DFT results

N₂PoZr₂ (space group P6₃/mmc, no. 194) by r2SCAN -> calculated band gap 0.00 eV
tetratin triphosphide (space group R3̄m, no. 166) by Eliashberg theory (on r²SCAN's linear response, with PBEsol's spin-orbit correction) -> product of λ and the phonons' mean square energy in r2SCAN, with any correction for spin-orbit coupling 190 meV², logarithmic mean energy of the phonons that couple in r2SCAN, with any correction for spin-orbit coupling 15.6 meV
AsHf (space group Fm3̄m, no. 225) by r²SCAN, harmonic -> lowest optical phonon at Γ (negative if imaginary) by r2SCAN 209 cm⁻¹, highest phonon at Γ without the LO shift by r2SCAN 209 cm⁻¹, lowest phonon among the waves that double the cell (negative if imaginary) by r2SCAN 40 cm⁻¹, most imaginary phonon (negative, or 0 if there is none) by r2SCAN 0 cm⁻¹, top of the phonon spectrum by r2SCAN 231 cm⁻¹, mean phonon frequency by r2SCAN 141 cm⁻¹
antifluorite potassium oxide by r²SCAN+rVV10 -> calculated band gap 2.22 eV
LiNSn (space group P6₃mc, no. 186) by r²SCAN+rVV10 -> lattice thermal conductivity along a at 300 K by the Boltzmann equation in r2SCAN 9.76 W/(m K), lattice thermal conductivity along b at 300 K by the Boltzmann equation in r2SCAN 9.76 W/(m K), lattice thermal conductivity along c at 300 K by the Boltzmann equation in r2SCAN 4.12 W/(m K), free path beyond which half of the heat is carried at 300 K by the Boltzmann equation in r2SCAN 40.6 nm, mean lattice thermal conductivity with one isotope of each element at 300 K by the Boltzmann equation in r2SCAN 7.97 W/(m K), share of the heat-carrying phonons' scattering that is by four-phonon collisions at 300 K by the Boltzmann equation in r2SCAN 9.4 %
zircon-type ZrSiO₄ by r2SCAN -> electronic permittivity 3.88, lowest optical vibration at Γ 138 cm⁻¹, highest vibration at Γ, with the longitudinal shift 1099 cm⁻¹, mean frequency of the polar vibrations 313 cm⁻¹; vs measured: electronic permittivity = 3.84 (zircon, at optical frequencies, approximate)
wurtzstannite copper zinc germanium sulfide by r2SCAN -> electronic permittivity by r2SCAN 7.74; vs measured: Cu2ZnGeS4 (phase not stated): electronic permittivity = 6.3 (Sellmeier extrapolation to infinite wavelength, spectroscopic ellipsometry)
EuIrSi3 (space group I4mm) by r2SCAN -> bulk modulus 122 GPa
InAs2Se6 (space group C2/c), (021) surface by r²SCAN+rVV10 -> surface energy 0.19 J/m2
PtSnZr (space group F4̄3m, no. 216) by r2SCAN -> formation energy -1.15 eV/atom
AsNb₃Te₃ (space group P6₃/m, no. 176) by r²SCAN+rVV10 -> volume 24.0 Å³/atom
HfN₅Y₄(3 1 0) surface (space group I4/m, no. 87) by r2SCAN -> work function 1.76 eV
CEr₂Te (space group P6₃/mmc, no. 194) by Boltzmann equation in r²SCAN+rVV10 -> share of the lattice thermal conductivity that is tunnelling between modes at 300 K by the Boltzmann equation in r2SCAN 1.71 %, mean width of the phonons, as a share of their frequency, at 300 K by the Boltzmann equation in r2SCAN 1.76 %
PdPtTe₃ (space group R3̄m, no. 166) by r²SCAN+rVV10 -> net magnetic moment 0.00 μB/atom
AlHfNi (space group P6̄2m, no. 189) by r2SCAN -> density 9.48 g/cm³, energy above competing phases -66 meV/atom, cohesive energy 5.54 eV/atom, states at Fermi level 0.33 per eV per atom
Al₄CN₃Ti₈ (space group P3̄m1, no. 164) by r²SCAN+rVV10, for the best-conducting or the mean polarisation (remark: above a zero of ε1 at 0.95 eV that is too damped to count) -> energy of the lowest plasmon for the best-conducting or the mean polarisation 16.14 eV
Cs₂GeS₃ (space group Cmce, no. 64) by r²SCAN+rVV10 -> net magnetic moment 0.00 μB/atom
CuLi₃Nb₄O₁₂ (space group P1, no. 1) by r2SCAN -> electronic permittivity 5.81, lowest optical vibration at Γ 68 cm⁻¹, highest vibration at Γ, with the longitudinal shift 875 cm⁻¹, lowest polar vibration 68 cm⁻¹, static birefringence 1.42
CdS₃Zn₂ (space group Fdd2, no. 43) by r²SCANh -> calculated band gap 2.82 eV
thulium cobaltite (space group Pnma, no. 62) by HSE06 (remark: 4f levels left out) -> calculated least direct gap 3.31 eV, calculated band gap with spin-orbit coupling 3.23 eV
La₃NSb₃ (space group C2/m, no. 12) by r²SCAN+rVV10 -> formation energy -1.32 eV/atom
Zr3TiN4 (space group R-3m) by PBEsol -> logarithmic mean energy of the phonons that couple 32.0 meV, London penetration depth without defects 36 nm, coherence length without defects 74 nm, spread of the superconducting gap over the Fermi surface 33 %, product of λ and the phonons' mean square energy 1128 meV²
Al₄Sb₂SnTe (space group I4̄2m, no. 121) by Boltzmann equation in r²SCAN+rVV10 -> share of the lattice thermal conductivity that is tunnelling between modes at 300 K by the Boltzmann equation in r2SCAN 0.46 %, ratio of the best direction's lattice thermal conductivity to the worst's at 300 K by the Boltzmann equation in r2SCAN 1.16, lattice thermal conductivity in its worst direction at 300 K by the Boltzmann equation in r2SCAN 24.33 W/(m K), mean width of the phonons, as a share of their frequency, at 300 K by the Boltzmann equation in r2SCAN 0.44 %, mean lattice thermal conductivity in r2SCAN with dispersion forces at 300 K 26.9 W/(m K)
AlK₂NaP₂ (space group Ibam, no. 72) by r2SCAN -> lattice thermal conductivity in its best direction at 300 K by the Boltzmann equation in r2SCAN 3.84 W/(m K), rise in the lattice thermal conductivity in r2SCAN at 300 K with one isotope of each element 0.37 %
BiO₂Sc₂ (space group I4/mmm, no. 139) by r²SCAN, from the optical spectrum -> plasma energy of the free electrons 5.06 eV
AlCNSi (space group Pmn2₁, no. 31) by HSE06 -> calculated least direct gap 4.79 eV
Na4Mn5O12 (space group C2) by r2SCAN -> formation energy -2.04 eV/atom
AlGd₃O (space group Pm3̄m, no. 221) by Boltzmann equation in the hybrid HSE06 -> share of the lattice thermal conductivity that is tunnelling between modes at 300 K by the Boltzmann equation in HSE06 1.14 %, mean width of the phonons, as a share of their frequency, in HSE06 at 300 K 0.8 %
alpha-cadmium sulfate by r²SCAN+rVV10 -> bulk modulus 80 GPa
AgCa₆Pd₂ (space group P3̄1m, no. 162) by r2SCAN -> density 3.11 g/cm³, energy above competing phases 100 meV/atom, cohesive energy 2.97 eV/atom, states at Fermi level 0.63 per eV per atom
CaP₂Pd₄ (space group P4₂/mnm, no. 136) by anisotropic Eliashberg theory in PBEsol -> superconducting temperature by anisotropic Eliashberg theory 1.0 K
CoTa3S6 (space group P6322) by r²SCAN+rVV10 -> net magnetic moment 0.00 μB/atom